DFT results

Compound, System, Method, Remark, Initial-state Ga 1s binding-energy shift (relative to its element's mean in the defect-free film) [eV], Initial-state Ga 1s binding-energy shift (relative to the same atom without the defect) [eV]
amorphous phase of InGaZnO4 (3 K/ps quench), "Ga atom (bonded to 4 O; 2.89 Å from the defect) at interstitial H (charge -1; as H on metal; nearest metals Ga at 1.6 Å, Zn at 1.8 Å, Zn at 2.5 Å, Ga at 2.6 Å and Zn at 2.7 Å)", r2SCAN, "not checked against measurements; a learned potential made the glass; usually not the lowest form at this charge; without the cell's charged background, about 0.2 eV higher per unit of positive charge; with the core hole its sign may differ", -0.72, -0.06